Computed values

[r2SCANh] ZnV4S8 (#216): energy gap at the r²SCANh level = 1.39 eV, minimum direct gap minus fundamental gap from r2SCANh = 0.00 eV
[r2SCANh] CsV4S8 (#5): energy gap at the r²SCANh level = 0.94 eV, minimum direct gap minus fundamental gap from r2SCANh = 0.00 eV
[r2SCANh] CuO (#2): energy gap at the r²SCANh level = 2.33 eV